Calculated properties

DD-r²SCAN gives Ni_C in diamond (C) (μ_tot(q = -1) = 3 μB, μ_tot(q = -2) = 2 μB) (remark: such values missed their lab check) a vertical emission energy for radiative electron capture at charge state -1 of 0.55 eV, a vertical photoionization energy for electron emission from charge state -2 of 0.96 eV, an E_em^vert (h⁺ capture, initial q = -2) of 4.63 eV and a vertical hole photoionization energy of the defect in charge state -1 of 5.04 eV.